Formula & Symmetry & Case & Method & Remark & Result \\
\hline
amorphous InGaZnO4 (cooled at 3 K/ps) & - & O atom (of a hydroxyl; neighbours Ga at 1.87 Å (which has 4 O), Zn at 2.00 Å (4 O); H at 0.989 Å; 0.99 Å from the defect) at interstitial H (charge +1; as a hydroxyl; nearest metals Ga at 2.3 Å, Zn at 2.4 Å, Zn at 2.5 Å, Ga at 2.6 Å and Zn at 3.2 Å) & r²SCAN ΔSCF & a learned potential made the glass; without the cell's charged background, about 0.2 eV higher per unit of positive charge & core-level O 1s binding-energy shift (relative to its element's mean in the defect-free film) 1.50 eV \\
Cu(111) (clean surface) & - & O atom (in O3Ru; bonded to Ru) of the adsorbed product of the step RuO4 → RuO3* + O*, coverage 1.14 per nm² & PBEsol ΔSCF on r²SCAN+rVV10 geometries & not checked against measurements; the product may have lower forms & core-level O 1s binding-energy shift (relative to O bonded to Ru in gaseous RuO4, after adding the adsorbate-free surface's work function) -4.77 eV \\
SiO2 on Si(001) (model 2) & - & O atom (bonded to 2 Si at 1.59 to 1.84 Å with an angle of 90°; 0.0 Å from the defect's centre; 2.6 Å into the amorphous SiO2 from the interface) at an O dangling bond (backed by one Si) (charge -1; 2.6 Å into the amorphous SiO2 from the interface) in a stack & HSE06 ΔSCF & atoms' shifts narrowly missed their lab check; one small model of the interface & core-level O 1s binding-energy shift (relative to the same atom without the defect) -3.08 eV \\
bare, unpassivated (-111) surface of the monoclinic polymorph of HfO2 & - & O atom (bonded to H and C, and to Hf of the surface; donating an H bond to O) of intact adsorbed iPrOH, coverage 0.76 per nm² & PBEsol ΔSCF on r²SCAN+rVV10 geometries & not checked against measurements & core-level O 1s binding-energy shift (relative to O bonded to H and C in gaseous iPrOH) -0.82 eV \\
HfZrO4 (HZO) & Pc & complex formed by Si on the Hf site and interstitial O (Si(Hf)–O(i)), polar orthorhombic phase, Hf and Zr in alternate (001) planes, charge +2, on the O site with 2 Hf at 2.13 to 2.25 Å and 2 Zr at 2.13 to 2.26 Å, atom: O with 1 O at 1.47 Å, 1 Si at 1.74 Å, 1 Zr at 2.44 Å and 1 Hf at 2.89 Å, part of the defect & r²SCAN ΔSCF & such values missed their lab check & core-level O 1s binding-energy shift (relative to the mean over O's sites in the perfect crystal) 3.49 eV; initial-state part of the O 1s shift (relative to the mean over O's sites in the perfect crystal) 3.29 eV; final-state (screening) part of the O 1s shift (relative to the mean over O's sites in the perfect crystal) 0.20 eV \\
cubic yttrium oxide & Ia-3 & Sn on the Y site (SnY), charge +1, on the Y site with 6 O at 2.28 Å, atom: O with 1 Sn at 2.12 Å and 3 Y at 2.30 to 2.38 Å, 2.1 Å from the defect & r²SCAN ΔSCF & such values missed their lab check & core-level O 1s binding-energy shift (relative to the perfect crystal) 0.60 eV; initial-state part of the O 1s shift (relative to the perfect crystal) 0.67 eV; final-state (screening) part of the O 1s shift (relative to the perfect crystal) -0.07 eV \\
In-Ga-Zn oxide (amorphous, 1:1:2 metal atomic ratio) & - & O atom (neighbours Ga at 1.81 Å (which has 4 O), In at 2.13 Å (5 O), In at 2.19 Å (5 O); 2.43 Å from the defect) at interstitial H (charge -1; as H on metal; nearest metals In at 1.8 Å, In at 2.0 Å, In at 2.9 Å, Zn at 3.0 Å and Zn at 3.0 Å) & LAK ΔSCF on r²SCAN geometries & not checked against measurements; a learned potential made the glass; usually not the lowest form at this charge; includes a lasting rearrangement of the glass; without the cell's charged background, about 0.2 eV higher per unit of positive charge & core-level O 1s binding-energy shift (relative to its element's mean in the defect-free film) -0.55 eV \\
amorphous In-Ga-Zn oxide (In:Ga:Zn = 5:1:6) & - & O atom (of a hydroxyl; neighbours Zn at 2.06 Å (which has 4 O), Zn at 2.11 Å (4 O), In at 2.25 Å (6 O); H at 1.001 Å; 1.0 Å from the defect) at interstitial H (charge +1; as a hydroxyl; nearest metals Zn at 2.4 Å, Zn at 2.5 Å, In at 2.5 Å, Zn at 2.5 Å and Ga at 2.6 Å) & HSE06 ΔSCF on r²SCAN geometries & a learned potential made the glass; without the cell's charged background, about 0.2 eV higher per unit of positive charge & core-level O 1s binding-energy shift (relative to its element's mean in the defect-free film) 1.37 eV \\
amorphous Al2O3 on amorphous InGaZn4O7 & - & O atom (bonded to 1 Ga at 1.87 Å and 3 Zn at 1.94 to 2.12 Å; 2.2 Å into the amorphous InGaZn4O7 from the interface) in a stack & PBEsol ΔSCF on HSE06 geometries & atoms' shifts narrowly missed their lab check; one small model of the interface & core-level O 1s binding-energy shift (relative to the mean line inside the amorphous InGaZn4O7) 0.19 eV; initial-state part of the O 1s shift (relative to the mean line inside the amorphous InGaZn4O7) -0.10 eV; final-state (screening) part of the O 1s shift (relative to the mean line inside the amorphous InGaZn4O7) 0.29 eV \\
In-Ga-Zn oxide (amorphous, 10:1:1 metal atomic ratio) & - & O atom (neighbours In at 2.04 Å (which has 4 O), In at 2.07 Å (5 O), In at 2.15 Å (5 O); 2.58 Å from the defect) at an O vacancy holding one H (charge +1; as H on metal; the missing O was bonded to 3 In; nearest metals In at 2.0 Å, In at 2.3 Å, In at 2.4 Å, In at 3.1 Å and In at 3.6 Å) & HSE06 ΔSCF on r²SCAN geometries & not checked against measurements; a learned potential made the glass; without the cell's charged background, about 0.2 eV higher per unit of positive charge & core-level O 1s binding-energy shift (relative to its element's mean in the defect-free film) 0.51 eV \\
amorphous InGaZn4O7 capped with amorphous HfO2 & - & O atom (bonded to 3 Zn at 1.95 to 2.13 Å and 1 In at 2.18 Å; 5.5 Å into the amorphous InGaZn4O7 from the interface) in a stack & r²SCAN ΔSCF on HSE06 geometries & atoms' shifts narrowly missed their lab check; one small model of the interface & core-level O 1s binding-energy shift (relative to the mean line inside the amorphous InGaZn4O7) 0.05 eV \\
amorphous Al2O3 sandwiched between TiN(001) electrodes with 5.2 additional O atoms/nm² & - & O atom (bonded to 3 Al at 1.77 to 1.92 Å; 2.7 Å from the defect's centre; 3.8 Å into the amorphous Al2O3 from the electrode's outer plane) at H on O's site (1.8 Å into the amorphous Al2O3 from the electrode's outer plane) in a stack & LAK ΔSCF on r²SCAN geometries & atoms' shifts narrowly missed their lab check; one small model of the interface; the stack has a lower, rebuilt form; the shift's zero is unsure by a few tenths of an eV & core-level O 1s binding-energy shift (relative to the mean line 3 to 5.5 Å from the metal in the amorphous Al2O3 without the defect) 0.38 eV \\
In-Ga-Zn oxide (amorphous, 1:3:2 metal atomic ratio) & - & O atom (of those within 4 Å) whose 1s level changes most at an O vacancy (charge 0) & HSE06 ΔSCF on r²SCAN geometries & not checked against measurements; a learned potential made the glass & core-level O 1s binding-energy shift (relative to its element's mean in the defect-free film, mean over the 3 sites where it's bonded to 1 In and 2 Ga) 0.40 eV; core-level O 1s binding-energy shift (relative to its element's mean in the defect-free film, mean over the 3 sites where it's bonded to 1 In, 2 Ga and 1 Zn) 0.51 eV \\
Si(001)/SiO2/HfO2 stack & - & O atom (bonded to 2 Si at 1.64 to 1.66 Å with an angle of 140°; 5.8 Å from the defect's centre; 1.0 Å into the amorphous SiO2 from the Si/SiO2 interface at the channel's upper face) at interstitial H (charge +1; 0.9 Å into the Si from the Si/SiO2 interface at the channel's upper face) in a stack & HSE06 ΔSCF & atoms' shifts narrowly missed their lab check; one small model of the interface & core-level O 1s binding-energy shift (relative to the mean line inside the amorphous SiO2 on the channel's upper face without the defect) -0.41 eV \\
amorphous form of In2O3 & - & O atom (of those within 4 Å) whose 1s level changes most at an O vacancy holding two H (charge 0) & HSE06 ΔSCF on r²SCAN geometries & not checked against measurements; a learned potential made the glass; some sites aren't minima in HSE06; some sites include a lasting rearrangement of the glass & core-level O 1s binding-energy shift (relative to its element's mean in the defect-free film, mean over 4 sites) -0.07 eV; core-level O 1s binding-energy shift (relative to its element's mean in the defect-free film, lowest of 4 sites) -0.35 eV; core-level O 1s binding-energy shift (relative to its element's mean in the defect-free film, highest of 4 sites) 0.25 eV; scatter (1σ) of the core-level O 1s binding-energy shift (over 4 sites) 0.25 eV \\
diamond cubic Si & Fd-3m & Al on Si's site next to interstitial O, charge -1, atom: O with 1 Si at 1.59 Å and 1 Al at 1.69 Å, part of the defect & r²SCAN ΔSCF & such values missed their lab check; one k-point can split like atoms by about 0.3 eV & core-level O 1s binding-energy shift (relative to interstitial O at charge 0) -1.39 eV; initial-state part of the O 1s shift (relative to interstitial O at charge 0) -1.24 eV; final-state (screening) part of the O 1s shift (relative to interstitial O at charge 0) -0.15 eV \\
Al2O3 on cation-terminated In0.5Ga0.5As(001) & - & O atom (bonded to 2 Al at 1.72 to 1.74 Å with an angle of 149°; 1.6 Å from the defect's centre; 5.1 Å into the amorphous Al2O3 from the interface) at an O vacancy (charge +2; 4.5 Å into the amorphous Al2O3 from the interface) in a stack & PBEsol ΔSCF on HSE06 geometries & atoms' shifts narrowly missed their lab check; one small model of the interface; the alloy is an ordered stand-in & core-level O 1s binding-energy shift (relative to the mean line inside the amorphous Al2O3 without the defect) -0.10 eV; initial-state part of the O 1s shift (relative to the mean line inside the amorphous Al2O3 without the defect) 0.29 eV; final-state (screening) part of the O 1s shift (relative to the mean line inside the amorphous Al2O3 without the defect) -0.39 eV \\
amorphous In-Ga-Zn oxide (In:Ga:Zn = 1:3:6) & - & O atom (neighbours Ga at 1.81 Å (which has 4 O), Zn at 1.88 Å (4 O), Zn at 1.91 Å (4 O); 2.96 Å from the defect) at an O vacancy (charge +2; the missing O was bonded to 1 Ga and 3 Zn; nearest metals Zn at 2.0 Å, Zn at 2.5 Å, Zn at 2.7 Å, Ga at 2.8 Å and Ga at 3.1 Å) & r²SCAN ΔSCF & not checked against measurements; a learned potential made the glass; includes a lasting rearrangement of the glass; without the cell's charged background, about 0.2 eV higher per unit of positive charge & core-level O 1s binding-energy shift (relative to its element's mean in the defect-free film) -0.41 eV \\
rhombohedral LaAlO3 & R-3c & Ge on Al's site, charge +1, atom: O with 1 Ge at 1.89 Å, 1 Al at 1.94 Å and 4 La at 2.55 to 2.90 Å, 1.9 Å from the defect & PBEsol ΔSCF on r²SCAN geometries & such values missed their lab check & core-level O 1s binding-energy shift (relative to the perfect crystal) 0.48 eV \\
Si0.5Ge0.5(100)-(2×1) with the dangling bond of every dimer atom saturated by one H & - & O atom (in C2H5O2; bonded to H and C) of reacted acetic acid (turned into C2H5O2 (with H from the slab, on Si)), coverage 0.82 per nm² & r²SCAN ΔSCF on r²SCAN+rVV10 geometries & not checked against measurements; one random arrangement of the alloy; other products may be lower & core-level O 1s binding-energy shift (relative to O bonded to H and C in gaseous AcOH) -2.48 eV; initial-state part of the O 1s shift (relative to O bonded to H and C in gaseous AcOH) -0.56 eV; final-state (screening) part of the O 1s shift (relative to O bonded to H and C in gaseous AcOH) -1.92 eV \\
α-Al2O3 & R-3c & C on Al's site next to a vacancy of Al, charge -2, atom: O with 1 C at 1.29 Å and 2 Al at 1.97 to 2.01 Å, 1.3 Å from the defect & HSE06 ΔSCF on r²SCAN geometries & such values missed their lab check & core-level O 1s binding-energy shift (relative to the perfect crystal) 2.10 eV \\
half-monolayer (2×1) phase of O in triply coordinated sites on Mo(110) & - & O atom (in CH3O; bonded to C, and to 3 Mo of the surface) of reacted SiMe3(OMe) (split into C3H9Si (on O) and CH3O (on Mo)), coverage 0.89 per nm² & RPBE ΔSCF on r²SCAN+rVV10 geometries & not checked against measurements; other products may be lower & core-level O 1s binding-energy shift (relative to O bonded to C and Si in gaseous SiMe3(OMe), after adding the adsorbate-free surface's work function) -0.49 eV \\
4H-SiC & P63mc & interstitial H next to interstitial O, 4H polytype, charge +1, on the C site with 4 Si at 1.88 to 1.90 Å, atom: O with 1 C at 1.42 Å and 2 Si at 1.75 Å, part of the defect & HSE06 ΔSCF on r²SCAN geometries & such values missed their lab check & core-level O 1s binding-energy shift (relative to O on C's site at charge +2) -0.15 eV \\
a-Si3N4 with 4.3 NH2 sites and 4.3 NH sites per nm² of surface & - & O atom (bonded to Ru, and to N of the surface) of intact adsorbed RuO4, coverage 0.86 per nm² & PBEsol ΔSCF on r²SCAN+rVV10 geometries & not checked against measurements; one small patch, and a learned potential made the glass; the surface is metastable, as it has a lower form; a bond of the surface opens; less sure, as electrons probably drifted into a level that the hole pulls down & core-level O 1s binding-energy shift (relative to O bonded to Ru in gaseous RuO4) -3.14 eV \\
alpha-quartz SiO2 & P3221 & interstitial O next to interstitial O, charge -2, atom: O with 2 Si at 1.58 to 1.75 Å, 2.4 Å from the defect & r²SCAN ΔSCF & such values missed their lab check & core-level O 1s binding-energy shift (relative to the perfect crystal) -3.18 eV; initial-state part of the O 1s shift (relative to the perfect crystal) -2.99 eV; final-state (screening) part of the O 1s shift (relative to the perfect crystal) -0.19 eV \\
amorphous In-Ga-Zn oxide (In:Ga:Zn = 2:1:1) & - & O atom (of a hydroxyl; neighbours Ga at 2.02 Å (which has 3 O), In at 2.19 Å (5 O), In at 2.29 Å (7 O); H at 1.043 Å; 1.04 Å from the defect) at interstitial H (charge -1; as a hydroxyl; nearest metals Ga at 2.4 Å, In at 2.7 Å, In at 2.7 Å, In at 2.8 Å and In at 2.8 Å) & r²SCAN ΔSCF & a learned potential made the glass; metals trap two of the electrons, and in HSE06 such forms are almost never as stable as charge +1; without the cell's charged background, about 0.2 eV higher per unit of positive charge & core-level O 1s binding-energy shift (relative to its element's mean in the defect-free film) 0.60 eV \\
amorphous SiO2 capped with amorphous HfO2 & - & O atom (bonded to 3 Hf at 2.02 to 2.11 Å; 2.0 Å from the defect's centre; 3.4 Å into the amorphous HfO2 from the interface) at an O vacancy (charge +1; spin moment 1 μB; 2.7 Å into the amorphous HfO2 from the interface) in a stack & PBEsol ΔSCF on HSE06 geometries & atoms' shifts narrowly missed their lab check; one small model of the interface; the mean of any spin-split line; includes a wider rearrangement of the stack & core-level O 1s binding-energy shift (relative to the same atom without the defect) 0.49 eV \\
Al2O3 on (0001) GaN & - & O atom (bonded to 3 Al at 1.70 to 1.88 Å; 5.0 Å from the defect's centre; 5.1 Å into the amorphous Al2O3 from the interface at the Ga face (0001) of GaN) at an O vacancy (charge 0; 3.6 Å into the amorphous Al2O3 from the interface at the Ga face (0001) of GaN) in a stack & HSE06 ΔSCF & atoms' shifts narrowly missed their lab check; one small model of the interface; the glass has partly ordered & core-level O 1s binding-energy shift (relative to the mean line inside the amorphous Al2O3 without the defect) -0.78 eV \\
(-111)-oriented monoclinic ZrO2 after surface hydroxylation (4.5 × 10¹⁴ OH/cm² in bridging sites) & - & O atom (in C4H13N2OZr; bonded to H and Zr, and to Zr of the surface) of the adsorbed product of the step O-Zr(NMe2)3* + H2O → O-Zr(NMe2)2(OH)* + HNMe2 (earlier: Zr(NMe2)4 binds at O-H and loses NMe2 as HNMe2), coverage 0.75 per nm² & r²SCAN ΔSCF on r²SCAN+rVV10 geometries & not checked against measurements; the product may have lower forms & core-level O 1s binding-energy shift (relative to O bonded to 2 H in gaseous H2O) -3.20 eV; initial-state part of the O 1s shift (relative to O bonded to 2 H in gaseous H2O) 0.15 eV; final-state (screening) part of the O 1s shift (relative to O bonded to 2 H in gaseous H2O) -3.35 eV \\
SiO2/4H-SiC structure (polar faces) after nitridation & - & O atom (bonded to 2 Si at 1.64 to 1.67 Å with an angle of 122°; 4.5 Å from the defect's centre; 0.9 Å into the amorphous SiO2 from the interface at the Si face (0001) of 4H-SiC) at an O vacancy (charge 0; 3.0 Å into the amorphous SiO2 from the interface at the Si face (0001) of 4H-SiC) in a stack & PBEsol ΔSCF on HSE06 geometries & atoms' shifts narrowly missed their lab check; one small model of the interface & core-level O 1s binding-energy shift (relative to the same atom without the defect) -0.03 eV; initial-state part of the O 1s shift (relative to the same atom without the defect) -0.04 eV; final-state (screening) part of the O 1s shift (relative to the same atom without the defect) 0.01 eV \\
SiO2 on diamond(111) & - & O atom (bonded to 2 Si at 1.62 Å with an angle of 169°; 5.1 Å into the amorphous SiO2 from the interface) in a stack & r²SCAN ΔSCF on HSE06 geometries & atoms' shifts narrowly missed their lab check; one small model of the interface & core-level O 1s binding-energy shift (relative to the mean line inside the amorphous SiO2) 0.14 eV \\
amorphous InGaZnO4 capped with amorphous SiO2 & - & O atom (bonded to 1 Si at 1.61 Å, 1 In at 2.02 Å and 1 Zn at 2.30 Å; 2.6 Å from the defect's centre; 0.5 Å into the amorphous SiO2 from the interface) at an O vacancy with added F (charge +1; 2.1 Å into the amorphous SiO2 from the interface) in a stack & PBEsol ΔSCF on HSE06 geometries & atoms' shifts narrowly missed their lab check; one small model of the interface; includes a wider rearrangement of the stack; atoms move off their sites & core-level O 1s binding-energy shift (relative to the same atom without the defect) 1.08 eV; initial-state part of the O 1s shift (relative to the same atom without the defect) 1.32 eV; final-state (screening) part of the O 1s shift (relative to the same atom without the defect) -0.24 eV \\